Crystal  Symmetry  Case  Theory  Remark  Result  expt.
Zr4CN3  P-1  B substituting for C, 1 in 4  DFT (r2SCAN)  -  N(E) within ~0.4 eV of E<sub>F</sub> 0.277 states/eV per atom  -
AlAs<sub>3</sub>Ga<sub>2</sub>(0 1 0)  Cc  10.4 Å film  r2SCAN+D3(BJ)+SOC  doubtful: it includes the strain energy of another functional's geometry  surface energy γ 0.8 J/m2  -
AuCuMgY(1 1 0)  F-43m  9.5 Å film  r2SCAN+D3(BJ)  -  surface energy γ 1.4 J/m2  -
Ti4Si5Ge3  Cm  -  DFT-PBEsol  -  bulk modulus 133 GPa  -
SrMoNiP2  I-4m2  -  PET-OMat-S (machine-learned potential)  without LO-TO splitting  highest-frequency Γ mode without LO–TO splitting 396 cm-1  -
Cu<sub>3</sub>Zr<sub>5</sub>  P4/mmm  neutral missing Cu atom (12-fold site), 32-atom cell, Cu-rich  PET-OMAD-S (machine-learned potential)  doubtful: the cells may differ in a second way, such as a distortion that only some of them made, so their differences needn't come from the stated change  formation energy 0.9 eV  -
Ga4Al3P4As3  R3m  -  DFT (r2SCAN)  -  lattice parameter along the a axis 3.925 Å; cell parameter along the c axis 67.34 Å  -
Ga8Se5S3  P3m1  Si substituting for Ga (site 3 of 8), 4.17% Si  hybrid DFT (HSE06)  doubtful  calculated largest E<sub>g</sub> near the Fermi energy 1.523 eV; total spin moment m<sub>s</sub> of the cell 1 μ_B  -
cubic Na<sub>3</sub>PSe<sub>4</sub>  I-43m  substitutional S on the Se site, 1 in 16  r2SCAN+D3(BJ)  -  calculated largest E<sub>g</sub> near the Fermi energy 1.501 eV; calculated occupied-unoccupied gap 1.501 eV  -
PtRh<sub>9</sub>Ru<sub>2</sub>  P4/mmm  neutral missing Rh atom (site 3 of 4), 48-atom cell  DFT (r2SCAN)  -  N(E) within ~0.4 eV of E<sub>F</sub> 1.213 states/eV per atom  -
In4Al2P5Sb  P1  As substituting for P (site 5 of 5), 1 in 10  MS0  -  calculated largest E<sub>g</sub> near the Fermi energy 1.028 eV; calculated occupied-unoccupied gap 1.028 eV  -
LuO<sub>2</sub>Sc  R-3m  -  DFT (r2SCAN)  -  formation energy -3.2 eV/atom  -
Al<sub>5</sub>CuY<sub>3</sub>  P-62m  -  PET-MAD-S 1.6 (machine-learned potential)  -  formation energy -0.5 eV/atom  -
C<sub>2</sub>SiTa  P1  -  DFT (r2SCAN)  -  lattice parameter along the a axis 3.252 Å; unit-cell edge length b 5.759 Å; cell parameter along the c axis 5.931 Å; density 8.239 g/cm³; average nearest-neighbor distance ⟨d<sub>NN</sub>⟩ 1.932 Å; mean Ta–neighbor distance (5 nearest neighbors) 2.182 Å  -
Co<sub>3</sub>Fe<sub>4</sub>Pd(1 0 0)  I4/mmm  7.7 Å film  hybrid DFT (HSE06)  -  calculated band gap E<sub>g</sub> 0.0 eV  -
HfSe<sub>3</sub>  P2<sub>1</sub>/m  substitutional In on the Se site (site 2 of 3), 1 in 24  DFT (LDA)  doubtful: it includes the strain energy of another functional's geometry  substitution energy 0.1 eV  -
hexagonal La2O3  P-3m1  Cd substituting for La, 1 in 18  DFT-PBEsol  -  calculated largest E<sub>g</sub> near the Fermi energy 3.530 eV; calculated occupied-unoccupied gap 0.000 eV  undoped La2O3 (hexagonal, P-3m1): band gap 5.8 eV
HgPb<sub>2</sub>S<sub>3</sub>(0 0 1)  C2/m  12.0 Å film  mTASK  -  IP 4.4 eV  -
Au<sub>3</sub>Sb<sub>2</sub>Sn  I4/mmm  -  DFT (r2SCAN)  -  lattice parameter along the a axis 4.008 Å; cell parameter along the c axis 17.39 Å  -
AsF<sub>6</sub>K  C2/m  -  r2SCAN+D4  -  formation energy -2.6 eV/atom  -
ordered MgS<sub>0.5</sub>Te<sub>0.5</sub>(11-20)  R3m  6.4 Å film  hybrid DFT (HSE06)  -  IP 6.2 eV  -
Ti4RhCo  P4/mmm  neutral Rh vacancy, 24-atom cell  DFT (LDA)  doubtful  total spin moment m<sub>s</sub> of the cell 0.000 μ_B  -
CGaTi<sub>6</sub>(11-20)  R-3  3.9 Å film  hybrid DFT (HSE06)  -  N(E) within ~0.2 eV of E<sub>F</sub> 0.691 states/eV per atom  -
Cr<sub>6</sub>LaS<sub>8</sub>  R-3  neutral B in an interstitial position, 30-atom cell  DFT (r2SCAN)  -  N(E) within ~0.4 eV of E<sub>F</sub> 0.457 states/eV per atom  -
Se<sub>2</sub>Si  P-4m2  2D slab, 1 layer  rVV10  -  IP 4.9 eV  -
Au2In2SnBi  R3m  -  hybrid DFT (HSE06)  -  calculated band gap E<sub>g</sub> 0.0 eV  -
CdCu<sub>4</sub>Yb  F-43m  neutral Cd-on-Yb antisite defect, 24-atom cell  DFT (r2SCAN)  doubtful  N(E) within ~0.4 eV of E<sub>F</sub> 1.615 states/eV per atom  -
B<sub>2</sub>Co<sub>9</sub>Si<sub>4</sub>  I-42m  neutral missing Si atom, 30-atom cell, from the pure elements  PET-OMat-S (machine-learned potential)  -  formation energy 3.0 eV  -
InTa<sub>3</sub>  P4/mmm  -  DFT-PBEsol  -  bulk modulus 169 GPa  -
AlIn<sub>4</sub>Mn<sub>6</sub>SnZr  P-6m2  -  PET-OMat-S (machine-learned potential)  -  formation energy 0.0 eV/atom  -
Co<sub>2</sub>GeMn  Fm-3m  -  DFT-PBEsol  -  N(E) within ~0.4 eV of E<sub>F</sub> 0.404 states/eV per atom; DOS spin polarization near E<sub>F</sub> 58.85 %; maximum atom-resolved spin moment 2.998 μ_B; MAE (positive for easy axis) 0.000 meV per atom; magnetocrystalline anisotropy energy density (positive for an easy axis) 0.000 MJ/m³; element-resolved orbital moment for the most magnetic element 0.016 μ_B  ordered moment 3.6 μB (L21, for Mn)
Pt2Ag  P-3m1  -  DFT (r2SCAN)  -  N(E) within ~0.2 eV of E<sub>F</sub> 0.922 states/eV per atom; Fermi velocity averaged over the Fermi surface 4.898 10⁵ m/s  -